Calculated properties

| Formula | System | Functional | Remark | Estimated outward translational energy of the desorbed H atom after a recoil of 5.845 eV [eV] | Estimated outward translational energy of the desorbed H atom after a recoil of 6.166 eV [eV] | Estimated outward translational energy of the desorbed H atom after a recoil of 6.537 eV [eV] | Estimated outward translational energy of the desorbed H atom after a recoil of 8.09 eV [eV] |
|---|---|---|---|---|---|---|---|
| β-phase Si$_{3}$N$_{4}$(0001) with F at 6.0 per nm² and NH at 6.0 per nm² | recoil ejection of H from the surface, kick 25° from the outward normal at a random open azimuth to the H atom, which has 1 H-N bond to the surface and lies 0.45 Å below the highest atom, 1.50 nm² cell at 0 K | r2SCAN molecular dynamics | not checked against measurements | 0.34 | 0.16 | 0.45 | 1.78 |